Computed values

crystal	case	method	remark	result
dissociation of adsorbed HI into adsorbed H and I on Ru(0001) with 2.9 preadsorbed PF3 per nm²	periodic surface cell of 1.02 square nanometres	harmonic transition-state theory on optB88-vdW//rev-vdW-DF2	the same calculation in rev-vdW-DF2 missed its lab check on clean surfaces' barriers; the saddle is mainly another motion than the bond's breaking	log10 of the forward rate constant in s⁻¹ (200 °C) 12.5; log10 of the forward rate constant in s⁻¹ (300 °C) 12.5; log10 of the forward rate constant in s⁻¹ (400 °C) 12.6; log10 of the backward rate constant in s⁻¹ (300 °C, per site at unit coverages) -5.0
the reaction MoCp(CO)2(NO)* → MoCp(CO)(NO)* + CO* on Mo(110) precovered with 9.1 CO per nm²	1.75 nm² cell	harmonic transition-state theory on r2SCAN+rVV10//rev-vdW-DF2	the same calculation in rev-vdW-DF2 missed its lab check on clean surfaces' barriers; an adsorbed state may be short-lived; the barrier may be too high, as the path starts above the reactants' lowest state; may be too fast, as any rise to the separated fragments isn't counted	log10 of the forward rate constant in s⁻¹ (200 °C) -1.4; log10 of the forward rate constant in s⁻¹ (300 °C) 1.3; log10 of the forward rate constant in s⁻¹ (400 °C) 3.1
CH2CCHC* dissociation to CHCCHC* + H* at the (100) surface of iridium	-	harmonic transition-state theory on RPBE//rev-vdW-DF2	-	log10 of the forward rate constant in s⁻¹ (200 °C) 12.4; log10 of the forward rate constant in s⁻¹ (300 °C) 12.5; log10 of the forward rate constant in s⁻¹ (400 °C) 12.5; log10 of the backward rate constant in s⁻¹ (300 °C, per site at unit coverages) 6.8
reaction of adsorbed MeCp with adsorbed O to give cyclo[C(CH2)CHCHCHCH]* and OH* on Rh(100)	-	harmonic transition-state theory on rev-vdW-DF2	this method missed its lab check on barriers	log10 of the forward rate constant in s⁻¹ (200 °C, per site at unit coverages) 5.2; log10 of the forward rate constant in s⁻¹ (300 °C, per site at unit coverages) 6.4; log10 of the forward rate constant in s⁻¹ (400 °C, per site at unit coverages) 7.2; log10 of the backward rate constant in s⁻¹ (300 °C, per site at unit coverages) 4.1
surface reaction Si(CH3)(CHCH2)* → SiCHCH2* + CH3* on θ-phase CuAl2(101) (Al/Cu termination)	-	harmonic transition-state theory on optB88-vdW//rev-vdW-DF2	the same calculation in rev-vdW-DF2 missed its lab check on barriers; the surface itself rearranges	log10 of the forward rate constant in s⁻¹ (200 °C) 0.4; log10 of the forward rate constant in s⁻¹ (300 °C) 2.6; log10 of the forward rate constant in s⁻¹ (400 °C) 4.1